Simulation summary

InAl2GaS6 in Cm by SevenNet-0 (machine-learned potential) (remark: doubtful: it relaxed to a cell whose proportions differ from the given one's by over 8%) → shear modulus (Hill average) 11.66 GPa, Young's modulus (Hill average) 29.20 GPa, Poisson's ratio (Hill average) 0.252, longitudinal speed of sound in a polycrystal 3.408 km/s, transverse speed of sound in a polycrystal 1.961 km/s, elastic Debye temperature 226.1 K
Ti2CoCu in Pm by PET-OMat-S (machine-learned potential) → shear modulus (Hill average) 24.50 GPa, Young's modulus (Hill average) 69.48 GPa, Poisson's ratio (Hill average) 0.418, longitudinal speed of sound in a polycrystal 5.131 km/s, transverse speed of sound in a polycrystal 1.928 km/s, elastic Debye temperature 271.9 K
Ti2PtPdSi4 in Pm by MACE-MPA-0 (machine-learned potential) (remark: doubtful: it relaxed to a cell whose proportions differ from the given one's by over 8%) → shear modulus (Hill average) 38.27 GPa, Young's modulus (Hill average) 102.8 GPa, Poisson's ratio (Hill average) 0.344, longitudinal speed of sound in a polycrystal 4.885 km/s, transverse speed of sound in a polycrystal 2.385 km/s, elastic Debye temperature 318.4 K
Sr2MoCrO6 in P4/mmm by PET-OMat-S (machine-learned potential) (remark: not the ground state) → shear modulus (Hill average) 87.89 GPa, Young's modulus (Hill average) 221.0 GPa, elastic constant C11 290.7 GPa, elastic constant C12 72.10 GPa, elastic constant C13 88.33 GPa, elastic constant C33 288.5 GPa
In4Se3S in P3m1 by PET-OMat-S+D3(BJ) (machine-learned potential) → shear modulus (Hill average) 14.42 GPa, Young's modulus (Hill average) 36.95 GPa, elastic constant C11 64.70 GPa, elastic constant C12 23.55 GPa, elastic constant C13 14.02 GPa, elastic constant C33 35.19 GPa
osbornite (titanium(III) nitride) by GFN1-xTB (tight binding) → shear modulus (Hill average) 103.6 GPa, Young's modulus (Hill average) 271.3 GPa, elastic constant C11 377.0 GPa, elastic constant C12 167.8 GPa, elastic constant C44 102.9 GPa, Poisson's ratio (Hill average) 0.310 [measured: shear modulus = 192 GPa (cubic), Young's modulus = 450 GPa (298 K), C11 = 631 GPa (cubic), C12 = 165 GPa (cubic), C44 = 163 GPa (cubic), Poisson's ratio = 0.25]
Ni3O2F4 in Pmn21 by PET-OMat-S (machine-learned potential) (remark: not the ground state) → shear modulus (Hill average) 44.66 GPa, Young's modulus (Hill average) 115.8 GPa, Poisson's ratio (Hill average) 0.296, longitudinal speed of sound in a polycrystal 5.741 km/s, transverse speed of sound in a polycrystal 3.091 km/s, elastic Debye temperature 459.0 K
Bi2RuFeO6 in R3 by CHGNet 0.3.0 (machine-learned potential) → shear modulus (Hill average) 22.00 GPa, Young's modulus (Hill average) 59.97 GPa, elastic constant C11 130.2 GPa, elastic constant C12 89.64 GPa, elastic constant C13 49.42 GPa, elastic constant C33 73.99 GPa
Fe3PdNi2 in C2/m by PET-OMat-S (machine-learned potential) → shear modulus (Hill average) 61.20 GPa, Young's modulus (Hill average) 162.5 GPa, Poisson's ratio (Hill average) 0.328, longitudinal speed of sound in a polycrystal 5.177 km/s, transverse speed of sound in a polycrystal 2.620 km/s, elastic Debye temperature 380.4 K
Cu3Au-type PtNi3 by MACE-MPA-0 (machine-learned potential) → shear modulus (Hill average) 92.86 GPa, Young's modulus (Hill average) 243.2 GPa, elastic constant C11 292.2 GPa, elastic constant C12 172.9 GPa, elastic constant C44 124.9 GPa, Poisson's ratio (Hill average) 0.309
CdHgSTe in R3m by Stillinger-Weber (force field) → shear modulus (Hill average) 20.70 GPa, Young's modulus (Hill average) 54.71 GPa, elastic constant C11 79.91 GPa, elastic constant C12 38.36 GPa, elastic constant C13 34.37 GPa, elastic constant C33 85.64 GPa
In3PAs2 in I-4m2 by GFN1-xTB (tight binding) → shear modulus (Hill average) 16.87 GPa, Young's modulus (Hill average) 46.09 GPa, elastic constant C11 84.27 GPa, elastic constant C12 37.73 GPa, elastic constant C13 49.70 GPa, elastic constant C33 72.91 GPa